Calculated properties

r²SCAN+rVV10 shifted to the HSE06 gap gives BaAlBrCl4 (C2/m) a threshold energy for direct absorption of 1 per micrometer of 5.69 eV, a calculated optical absorption onset relative to E_g of 0.32 eV, a threshold energy for direct absorption of 10 per micrometer of 6.16 eV, a 589 nm absorption coefficient due to k-conserving transitions of 0.00 per μm and an ideal PCE at 0.5 μm absorber thickness (direct transitions only) of 0.0 %.